First-principles data

formula & case & theory & remark & result \\
\hline
slab model of the orthorhombic Pbcn Hf$_{0.5}$Zr$_{0.5}$O$_2$ (010) surface (free-standing, 8 cation layers) & indices defined for lattice constants 4.9, 5.7, 5.2 Å, hafnium and zirconium occupying alternate planes, nothing adsorbed & HSE06 on r2SCAN+rVV10 geometries & not checked against measurements; the k-mesh can miss a band edge & depth of the valence band maximum below the higher of the two surface vacuum levels 7.97 eV; ionization energy (IE) on the side with the lower vacuum energy 7.51 eV; EA (higher-vacuum-level surface) 3.13 eV; χ (surface with lower E$_{vac}$) 2.66 eV; computed band gap (counting any surface states) 4.84 eV \\
a free-standing (-111) film of 5 cation layers cut from monoclinic (P21/c) ZrO2 & at +3% biaxial strain, bare & one-shot HSE06 on r2SCAN+rVV10 orbitals and geometries & this method missed its lab check; the k-mesh can miss a band edge & ionisation potential from the bulk valence band maximum averaged over the two faces 7.72 eV \\
freestanding HfO$_2$ membrane with ($\bar{1}$11) faces and 5 cation layers, derived from the monoclinic P21/c polymorph & 1 × (2 N replacing 3 O) per surface in a 44 Å² cell & r2SCAN+rVV10 & the same calculation in HSE06 missed its lab check; the k-mesh can miss a band edge & ionisation potential from the bulk valence band maximum averaged over the two faces 6.93 eV \\